- ionizing electron–IrO(OH)2 collision producing IrO(OH) + OH⁺ + 2e in the gas phase: PBE0-D3(BJ)//ωB97X-D3(BJ) (remark: not checked against measurements) thermodynamic energy threshold E_thr at 0 K 16.04 eV
- TaC (space group Fm-3m), F trapped at a vacancy of C: RPBE on rescaled r2SCAN geometries (remark: not checked against measurements) common logarithm of the vacancy content per matrix atom that puts half of the F in F–vacancy complexes at 100 °C -60.8, common logarithm of the vacancy content per matrix atom that puts half of the F in F–vacancy complexes at 400 °C -33.6, common logarithm of the vacancy content per matrix atom that puts half of the F in F–vacancy complexes at 800 °C -20.9
- α-quartz SiO2 (space group P3221), As on Si's site next to interstitial H, charge 0, C1 symmetry, local vibrational mode: the 3rd highest of 4, in a phonon gap: r2SCAN angle between the c axis and the displacement of the defect H atom 73 deg
- SiO* on γ-TiAl(110) with Al termination: optB88-vdW//rev-vdW-DF2 (remark: the same calculation in rev-vdW-DF2 missed its lab check; some starts fell apart, so it may be short-lived) ΔE_ads (negative for stable adsorption) -3.00 eV, energy of formation from H2O(g), SiH4(g) and H2(g) -1.77 eV
- amorphous In-Ga-Zn oxide (In:Ga:Zn = 2:1:2), O atom (neighbours Zn at 1.90 Å (which has 5 O), Zn at 1.92 Å (4 O), In at 2.06 Å (5 O)), defect-free, quenched sample 4, 1 eV broadening, energy scale calibrated to ZnO's measured peak: r2SCAN with half a core hole (remark: not checked against measurements; a learned potential made the glass) X-ray absorption cross-section σ at O K-edge peak 1 of 2 1.38 Mb, oxygen K-edge photoabsorption cross section at peak 2 of 2 0.50 Mb
- isolated neutral Mg–Tl diatomic system, lowest state identified, atoms colliding head-on, vs. initial relative kinetic energy: scalar-relativistic LDA (remark: not checked against measurements; lacks spin-orbit coupling, which matters here) minimum approach distance at an energy of 1 eV 2.133 Å, minimum approach distance at an energy of 3 eV 1.934 Å, minimum approach distance at an energy of 10 eV 1.637 Å, minimum approach distance at an energy of 30 eV 1.342 Å, minimum approach distance at an energy of 100 eV 1.051 Å, minimum approach distance at an energy of 300 eV 0.802 Å
- the intermediate in the aqueous cleavage of the Ge-Si bond of Ge(SiH3)F2-SiH3 (a cluster model of SiGe) by water, 3 further explicit waters, in pure water, direct path with no adduct; at this point: with the bond broken and a new group on the center: B3LYP-D4/C-PCM internuclear distance of the scissile Ge–Si bond to the leaving group 4.094 Å, Ge–O distance to the incoming group 1.772 Å, entering group–reaction centre–leaving group bond angle 47 deg
- clean Mo(110), reaction RuCp2 → Ru(C5H5)* + C5H5* (RuCp2 = bis(cyclopentadienyl)ruthenium), lateral cell area 1.12 nm², under 10 Pa of gas: transition-state theory on r2SCAN+rVV10 (remark: this method missed its lab check on sticking probabilities; a higher saddle may lie on the way; crowded by its periodic images; the adsorbed molecule has a nearly broken bond; the product can fall back, so it assumes a further step that takes 1 s; with estimated vibrations) log10(r_net / s⁻¹) per site at 150 °C, competing reactions neglected 0.4, log10(r_net / s⁻¹) per site at 250 °C, competing reactions neglected 2.7, log10(r_net / s⁻¹) per site at 350 °C, competing reactions neglected 3.6, log10(r_net / s⁻¹) per site at 450 °C, competing reactions neglected 3.2
- monoclinic HfO2(001) slab supported on non-crystalline SiO2, Hf atom (bonded to 6 O at 2.02 to 2.22 Å; 2.4 Å from the defect's centre; 1.5 Å into the monoclinic HfO2 from the interface) at an O vacancy (charge -1; spin moment 1 μB; 0.2 Å into the monoclinic HfO2 from the interface) in a stack: HSE06 ΔSCF (remark: atoms' shifts narrowly missed their lab check; one small model of the interface; the mean of any spin-split line; the frozen core made Hf's shifts 21% too large in test molecules) E_B(Hf 4f) − mean E_B(Hf 4f, interior of defect-free monoclinic HfO2) -1.24 eV
- one adsorbed Al atom at a B-type step (triangular, {111}-like step face) on Al(111): transition-state theory on r2SCAN+rVV10 (remark: this method missed its lab check on barriers; only a scale, as the barrier is under 3 kT) hopping rate per path for step descent at 400 °C 1.2e+11 s⁻¹
- gas-phase reaction SiCl2(NMe2)2 → SiCl(NMe2)2 + Cl: a collision-limit estimate on r2SCAN-D4//PBE0-D3(BJ) (remark: not checked against measurements) log₁₀ of the upper-bound high-pressure-limit rate coefficient in s⁻¹ at 200 °C -33.6, log₁₀ of the upper-bound high-pressure-limit rate coefficient in s⁻¹ at 300 °C -24.6, log₁₀ of the upper-bound high-pressure-limit rate coefficient in s⁻¹ at 400 °C -18.4
- gas-phase dissociative electron attachment e⁻ + ZrCp(NH2) → ZrCp + NH2⁻: PBE0-D3(BJ)//ωB97X-D3(BJ) (remark: not checked against measurements; a ground state's spin is unsure) thermodynamic energy threshold E_thr at 0 K 3.68 eV
- the gas-phase reaction AlH2(CH3O) → AlH2 + CH3O: a collision-limit estimate on PBE0-D3(BJ) with Lindemann falloff (remark: not checked against measurements) log10 of the upper limit to the rate constant in s⁻¹ at 300 °C in 100 Pa of N2 -23.3
- RuO4 adsorbed on bare C54-TiSi2(001), coverage 0.64 per nm², intact: rev-vdW-DF2 (remark: partly dissociated, with a bond stretched by over 18%; the thin slab distorts; the surface is metastable, as it has a lower form; at best metastable, as a reacted form is lower in r2SCAN+rVV10; a bond of the surface opens) min. d(O–Ti), adsorbate O to surface Ti 1.75 Å
- the gas-phase dissociative electron attachment e⁻ + GaMe(OMe)2 → GaMe(OMe)⁻ + OCH3: B2GP-PLYP-D3(BJ)//ωB97X-D3(BJ) (remark: not checked against measurements) thermodynamic energy threshold E_thr at 0 K 2.52 eV
- gaseous SiH2FBr, name: bromofluorosilane: binary-encounter-Bethe (BEB) theory on Hartree-Fock orbitals with an ωB97M-V threshold (remark: not checked against measurements) total electron impact ionisation cross-section at 12 eV 0.120 Å², total electron impact ionisation cross-section at 15 eV 1.02 Å², total electron impact ionisation cross-section at 20 eV 2.80 Å², total electron impact ionisation cross-section at 30 eV 5.43 Å², total electron impact ionisation cross-section at 50 eV 7.51 Å², total electron impact ionisation cross-section at 70 eV 7.92 Å²
- the reaction HiPr-amd* → iPr-amd* + H* on Al-terminated θ-CuAl2(001), HiPr-amd: N,N'-diisopropylacetamidine, iPr-amd: N,N'-diisopropylacetamidinate: harmonic transition-state theory on rev-vdW-DF2 (remark: this method missed its lab check on barriers) 200 °C forward rate constant, log10(k/s⁻¹) 3.8, 300 °C forward rate constant, log10(k/s⁻¹) 5.6, 400 °C forward rate constant, log10(k/s⁻¹) 6.8, log10 of the site-normalized backward rate constant in s⁻¹ at unit coverages, 300 °C 1.5, common logarithm of the reaction probability per molecule striking the surface from the gas at 300 °C -0.1
- B at the Σ11 (113)[1-10] STGB in fcc Rh, interstitial dopant, areal concentration 1.19×10¹⁸ m⁻²: LAK + Landauer transport (remark: the same calculation in r2SCAN missed its lab check on pure metals' clean boundaries; may not be converged) increase in resistance-area product over the clean boundary 0.013 fΩ m², ASR (area-specific resistance) 0.199 fΩ m², mean electron reflectance 32.1 %, Landauer–Büttiker conductance per unit area 1.616 ×10¹⁵ S/m²
- β-Si3N4, nearest-neighbor C_Si–Vac_N pair, charge +1, on the N site with 3 Si at 1.73 Å, atom: N with 1 C at 1.40 Å and 2 Si at 1.82 to 1.84 Å, 1.4 Å from the defect: r2SCAN ΔSCF (remark: such values missed their lab check) ΔE_B(N 1s) relative to the same site in the perfect lattice 1.83 eV, N 1s core-level binding energy shift relative to the average over N sites in the perfect crystal 1.93 eV, N 1s BE shift due to initial-state effects, relative to the same lattice site in the pristine bulk 2.06 eV, final-state contribution to the N 1s core-level shift relative to the same site in the perfect crystal -0.23 eV
- Hf0.75Zr0.25O2 (polar orthorhombic Pca2₁) doped with Ba on 3.12% of the cation sublattice and charge-balanced by vacancies on 1.56% of O sites, unstressed, disorder represented by a single Hf23Zr8BaO63 quasirandom cell: r2SCAN (remark: not checked against measurements) mean optical dielectric constant 4.77
- clean Cu(111), reaction Hf(NEtMe)4 → C12H31HfN4* + H* (by C-H scission; Hf(NEtMe)4 = tetrakis(ethylmethylamido)hafnium) at a full inhibitor layer of acetic acid (bound by AcOH → C2H3O2* + ½ H2; 6.7 per nm²), lateral cell area 1.48 nm², under 10 Pa of gas: transition-state theory on r2SCAN+rVV10 (remark: not checked against measurements; the inhibitors move aside, over an unknown barrier; with estimated vibrations) Arrhenius parameter E_a for the rate constant from the adsorbed state at 250 °C 2.23 eV, log₁₀ of the Arrhenius prefactor for the surface reaction starting from the adsorbed state, in s⁻¹, at 250 °C 12.4, log10 of the rate constant from the adsorbed state in s⁻¹ at 250 °C -9.0, log10 of the reactive sticking coefficient at 250 °C -24.8
- the gas-phase dissociation HfCp2Me → HfCpMe + Cp: r2SCAN-D4//ωB97X-D3(BJ) (remark: not checked against measurements) BDE at 0 K 4.64 eV
- extra Na atom in porous organosilicate dielectric (SiCOH) with 2 CH3 : 3 Si, q = +1, average of the lowest-energy sites of the cells: r2SCAN (remark: the glass is a bond-switching model) net atomic charge of Na from Bader analysis 0.91 e, total magnetisation 0 Bohr magnetons
- the gas-phase reaction BCl2(OMe) → BCl2 + OMe: a collision-limit estimate on ωB97M-V//PBE0-D3(BJ) (remark: not checked against measurements) log₁₀ of the upper-bound high-pressure-limit rate coefficient in s⁻¹ at 200 °C -43.9, log₁₀ of the upper-bound high-pressure-limit rate coefficient in s⁻¹ at 300 °C -33.0, log₁₀ of the upper-bound high-pressure-limit rate coefficient in s⁻¹ at 400 °C -25.3